Calculated properties

Calculations on IrNiCoCu (space group P3m1) with SevenNet-l3i5 (machine-learned potential) yield a mean atomic volume of 12 Å3/atom.